Simulation summary

Within hybrid DFT (HSE06), Cr_Ru in Ba1 La1 Ni1 O6 Ru1 (I4̄) (1 out of 4) is found to have a computed gap between filled and empty levels of 1.877 eV, a net spin moment of the cell of 18 μB and a largest spin moment on one atom of 1.841 μB.

rhombohedral BaBiO₃ was studied in DFT (LDA), where its computed gap between filled and empty levels equals 0.159 eV.

V_As (q = 0) (site 3 of 7) in ordered In₀.₈₇₅Ga₀.₁₂₅P₀.₁₂₅As₀.₈₇₅ (P1) (periodic cell with 32 atoms) was studied in DFT (r2SCAN), where its computed gap between filled and empty levels equals 0.000 eV.

Si_In (site 2 of 3) in Al3 As1 In3 P5 (P1) (1 out of 6) was studied in DD-r2SCANH, where its computed gap between filled and empty levels equals 0.000 eV.

W_Cu in 3R-CuInO₂ (1 out of 7) was studied in vdW-DF-cx+U, where its computed gap between filled and empty levels equals 0.000 eV.

Within DFT (LDA), Ge8 Se7 Sn1 (Pm) (intermediate pair) is found to have a computed gap between filled and empty levels of 0.000 eV.

Co_Ni in In1 Ni1 O3 (R3c) (1 out of 8) was studied in DFT (r2SCAN) (remark: doubtful: the moment doesn't fit the electron count, so bands are partly filled on this k-mesh), where its computed gap between filled and empty levels equals 0.000 eV.

Within DFT (LDA), P substituting for S (site 2 of 2) in Zr3S2Se4 (P3m1) (12.5% P) is found to have a computed gap between filled and empty levels of 0.000 eV.